Calculated properties

1. TlCdHfF$_7$ (Cmcm, No. 63): hybrid DFT (HSE06) calculated energy band gap 6.36 eV
2. tetragonal TlInSe$_2$ (I4/mcm, No. 140): hybrid DFT (HSE06) calculated energy band gap 1.13 eV; vs measured: band gap = 1.2 eV (indirect)
3. Cu$_2$CdSnTe$_4$ (Pmn2$_1$, No. 31): hybrid DFT (HSE06) calculated energy band gap 0.76 eV
4. Hf$_3$InC (Pm$\bar{3}$m, No. 221): DFT (r2SCAN) calculated energy band gap 0.00 eV
5. Ca2FeNbO6 (R3): r2SCAN+U calculated energy band gap 3.10 eV
6. Li2GeF6 (P42/mnm): hybrid DFT (HSE06) calculated energy band gap 8.81 eV
7. GeTa$_2$O$_6$ (Pmn2$_1$, No. 31): DFT (r2SCAN) calculated energy band gap 1.69 eV
8. KInTe2 (I4/mcm): an optimally tuned hybrid with spin-orbit coupling calculated energy band gap 1.98 eV